DFT results

[GFN1-xTB (tight binding)] CuAu-I AlGaAs₂, +1.5% uniaxial strain along [100]: ΔE vs. the undeformed cell = 1.198 meV/atom, uniaxial normal stress (compression negative) = 1.097 GPa
[CHGNet 0.3.0 (machine-learned potential)] Mn-Fe-Ni compound MnFeNi₂ (I4̄m2), +3.6% biaxial strain in the (001) plane, other dimensions held (remark: not the ground state): ΔE vs. the undeformed cell = 18.66 meV/atom, average in-plane stress (σ_xx + σ_yy)/2 (tensile > 0) = 6.852 GPa
[PBEsol] barium zirconium titanium oxide (Ba₂ZrTiO₆) (P4/mmm), -0.8% uniaxial strain along [110]: ΔE vs. the undeformed cell = 0.779 meV/atom, uniaxial normal stress (compression negative) = -2.083 GPa
[SevenNet-0 (machine-learned potential)] platinum palladium silicide (PtPdSi₂) (Pmn2₁), -1% biaxial strain in the (001) plane: ΔE vs. the undeformed cell = 1.181 meV/atom, average in-plane stress (σ_xx + σ_yy)/2 (tensile > 0) = -1.242 GPa
[PBEsol] iron silicide (Fe₂Si₃) (P4̄c2), +2.25% biaxial strain in the (001) plane (remark: doubtful): ΔE vs. the undeformed cell = 14.65 meV/atom
[PET-MAD-S 1.6 (machine-learned potential)] Pb₄SeTe₃ (R3̄m), +3% uniaxial strain along [11-20]: ΔE vs. the undeformed cell = 3.217 meV/atom, uniaxial normal stress (compression negative) = 1.058 GPa
[PET-MAD-S 1.6 (machine-learned potential)] InGaBi2 (R3m), +1.6% biaxial strain in the (0001) plane, other dimensions held: ΔE vs. the undeformed cell = 4.884 meV/atom, average in-plane stress (σ_xx + σ_yy)/2 (tensile > 0) = 1.339 GPa
[PET-OMAD-S (machine-learned potential)] Ti₅CN₄ (R3̄m), +1% biaxial strain in the (0001) plane: ΔE vs. the undeformed cell = 2.967 meV/atom, average in-plane stress (σ_xx + σ_yy)/2 (tensile > 0) = 4.970 GPa
[Stillinger-Weber (force field)] mercury zinc telluride (HgZn₅Te₆) (Cm), -3% biaxial strain in the (100) plane, other dimensions held: ΔE vs. the undeformed cell = 20.89 meV/atom, average in-plane stress (σ_xx + σ_yy)/2 (tensile > 0) = -4.222 GPa
[rigid-ion Morse (force field)] SnGeO₄ (P2₁/c), +3% biaxial strain in the (001) plane, other dimensions held: ΔE vs. the undeformed cell = 30.71 meV/atom, average in-plane stress (σ_xx + σ_yy)/2 (tensile > 0) = 14.17 GPa
[Tersoff (force field)] GeSi₉ (R3m), +2% uniaxial strain along [1-100]: ΔE vs. the undeformed cell = 3.528 meV/atom, uniaxial normal stress (compression negative) = 2.802 GPa
[MACE-MPA-0 (machine-learned potential)] beta-tin nitride (P6₃/m), +1.5% uniaxial strain along [11-20], other dimensions held: ΔE vs. the undeformed cell = 2.077 meV/atom, uniaxial normal stress (compression negative) = 2.527 GPa